DFT results

formula; space group; system; theory; remark; equilibrium activation energy of diffusion by Ru vacancies, from its most stable site (Ru-rich) [eV]; equilibrium activation energy of diffusion by Al vacancies, from its most stable site (Ru-rich) [eV]; equilibrium activation energy of diffusion by Ru vacancies, from its most stable site (Al-rich) [eV]; equilibrium activation energy of diffusion by Al vacancies, from its most stable site (Al-rich) [eV]
ruthenium aluminide (RuAl); Pm-3m; Mn dissolved, rich limits from the elemental reference phases or the onset of spontaneous vacancy formation, neglecting secondary compound phases; optB86b-vdW on r2SCAN geometries; "the same calculation in r2SCAN missed its lab check; this route is in doubt"; 4.48; 6.42; 2.59; 9.55